First-principles data

| formula | theory | remark | O interstitial migration barrier along [1-10] [eV] | O interstitial migration barrier along [11-2] [eV] |
|---|---|---|---|---|
| O migration along a Σ3 [1-10](111) symmetric tilt boundary of bcc-Mo | DFT (PBEsol) | the same calculation in r2SCAN missed its lab check | 1.64 | 1.64 |